First-principles data

HfGeO4 (I41/a, tetragonal), As-on-Ge substitution (As_{Ge}), 25% As | hybrid DFT (HSE06) | calculated widest band gap in the vicinity of the Fermi level 2.737 eV | calculated E_LUMO − E_HOMO 1.682 eV | net spin magnetic moment per cell 1 Bohr magnetons | highest spin moment of any atom 0.189 Bohr magnetons
PuOs2Si2 (I4/mmm), (100) surface, 8.2 Å film | DFT (LDA) | D(E) averaged from about 0.2 eV below to about 0.2 eV above E_F 2.274 states/eV per atom | spin polarization near the Fermi level 69.44 % | highest spin moment of any atom 4.939 Bohr magnetons
VPt3, (001) thin film, about 9 Å thick ({0001} on the underlying hexagonal axes), with Ni for the outermost Pt | DFT (r2SCAN) (remark: doubtful) | workfunction 4.6 eV
Hf2Ta2C3 (R3m, rhombohedral), neutral Ta on the Hf site (Ta_{Hf}) (3-fold site), 28-atom cell | MVS (remark: doubtful: the average over energy may be far from the value at the Fermi level itself, and can even change the other way) | D(E) averaged from about 0.4 eV below to about 0.4 eV above E_F 0.344 states/eV per atom
(100) SrSeO3 surface (Pnma, orthorhombic), 12.5 Å film | DFT (PBEsol) | VBM depth below vacuum 5.6 eV
Nb2IrPdSi2 (Pmc21, orthorhombic), Zn-on-Si substitution (Zn_{Si}) (site 1 of 2), 1 in 8 | r2SCAN+SOC | D(E) averaged from about 0.4 eV below to about 0.4 eV above E_F 0.430 states/eV per atom
(11-20) Cd4ZnS4Se surface (R3m, rhombohedral), 6.1 Å film | hybrid DFT (HSE06) | calculated direct gap E_g,dir 2.716 eV
(110) NiAlP surface (F-43m, cubic), 15.4 Å film | DFT (PBEsol) | surface energy 1.2 J m-2
PdIn (Pm-3m, cubic), Lu-on-In substitution (Lu_{In}), 1 in 16 | BEEF-vdW | D(E) averaged from about 0.4 eV below to about 0.4 eV above E_F 0.349 states/eV per atom
TbCo2B2 (I4/mmm, tetragonal) | DFT (r2SCAN) (remark: not the ground state) | net magnetization 1.2 μB/atom
(100) CaScPt2Al surface (I-4m2, tetragonal), 6.2 Å film | hybrid DFT (HSE06) | calculated band gap E_g 0.0 eV
(11-20) ZnMoN2 surface (P63/mmc, hexagonal), 7.2 Å film | HISS | calculated direct gap E_g,dir 1.122 eV
Nb3Mo2 (I4/mmm, tetragonal) | DFT (r2SCAN) | D(E) averaged from about 0.4 eV below to about 0.4 eV above E_F 0.803 states/eV per atom
Au12Ag3Zn (P4/mmm, tetragonal), neutral missing Au atom (V_{Au}) (site 1 of 5), 32-atom cell | r2SCAN+SOC | D(E) averaged from about 0.4 eV below to about 0.4 eV above E_F 0.287 states/eV per atom
(11-20) RbHgTlCl6 surface (P312, trigonal), 3.4 Å film | hybrid DFT (HSE06) | VBM depth below vacuum 8.1 eV
AgBrCl, sheet | MS-PBEl | D(E) averaged from about 0.4 eV below to about 0.4 eV above E_F 0.780 states/eV per atom